GGA-PBE run on Co3Pt3Cu2 in R3m finished: electronic DOS in a window of about ±0.2 eV centered on the Fermi energy = 0.768 states/eV per atom, spin polarisation in the vicinity of the Fermi level = -49.65 %, largest local magnetic moment (spin contribution) = 2.004 Bohr magnetons
HSE06@PBE run on Sr2HfPbO6 in Amm2 finished: computed electronic band gap = 2.5 eV
LDA run on Sb3B5N8 in P3m1, lattice fixed to that of Al3B5N8 finished: electronic DOS in a window of about ±0.4 eV centered on the Fermi energy = 0.138 states/eV per atom
LDA run on InGaSe2 in I4/mcm, uniaxial strain ε = +1.6% along [100] finished: cell volume per atom = 24 Å3/atom